Computed values

r2SCAN run on SrCuMnTe3 [P21/m, monoclinic], (010) surface plane, film thickness 6.2 Å finished: calculated Eg = 0.00 eV
SCAN run on ditungsten boride [I4/mcm, tetragonal], Hf dopant on a W site (Hf_{W}), 1-in-16 replacement finished: density of states N(E) averaged over approximately EF ± 0.4 eV = 0.469 states/eV per atom
r2SCAN run on Nb3Au [P4/mmm], Ag substituting for Au, 1 in 8 finished: density of states N(E) averaged over approximately EF ± 0.4 eV = 0.865 states/eV per atom
HSEsol run on Mo3S5Te, neutral Mo-site vacancy (V_{Mo}) (next to 5 S and 1 Te) in a sheet, simulation box of 27 atoms (remark: doubtful) finished: IP = 5.31 eV
HSE06 run on Li4BaAs2 [R-3m, rhombohedral], (11-20) surface plane, film thickness 11.1 Å finished: IP = 3.96 eV
r2SCAN run on Ti5Se4 [I4/m, tetragonal], (101) surface plane, film thickness 6.5 Å finished: work function φ = 3.55 eV
r2SCAN run on Au5Ag4Ge [P4/mmm, tetragonal], (101) surface plane, film thickness 8.6 Å finished: work function φ = 4.54 eV
r2SCAN run on Cs3MnI5 [I4/mcm, tetragonal], Ra dopant on a Cs site (Ra_{Cs}) (10-fold site), 1-in-12 replacement finished: lattice parameter a = 10.15 Å, cell parameter along the c axis = 16.66 Å, average distance from the dopant site to its 10 nearest neighbors = 3.967 Å, relative change in volume per atom = -2.353 %
r2SCAN run on CdGa2Se2Te2 [P1, triclinic] finished: calculated largest energy gap near the Fermi level = 1.645 eV, calculated gap between the highest occupied and lowest unoccupied levels = 1.645 eV
r2SCAN+rVV10 run on BaLaTe2 [R-3m, rhombohedral], (11-20) surface plane, film thickness 7.0 Å finished: surface energy γ = 0.76 J/m2
WC run on CaAg2Ga2 [P4/nmm, tetragonal], (100) surface plane, film thickness 8.6 Å finished: calculated Eg = 0.00 eV
r2SCAN run on BaSrPt [P3m1, trigonal] finished: atomic volume = 42.5 Å^3/atom
r2SCAN+SOC run on TaW3SSe7 [P3m1, trigonal], neutral Se-site vacancy (V_{Se}) (site 6 of 7), 36-atom supercell, elemental reference states (remark: doubtful: it includes the strain energy of another functional's geometry) finished: E_form = 3.16 eV
HSE06 run on BaSr3PBr5 [Imm2, orthorhombic] finished: E_f = -2.14 eV/atom
PET-MAD-S 1.6 (machine-learned potential) run on Ba2Mg4Sn3Ge [C222], Cd substituting for Mg (site 3 of 3), 1 in 12 finished: energy of substitution = 0.18 eV
r2SCAN+SOC run on Sr5Ga5Bi [P-6m2], neutral Sr vacancy (14-fold site), 33-atom cell finished: density of states N(E) averaged over approximately EF ± 0.4 eV = 0.259 states/eV per atom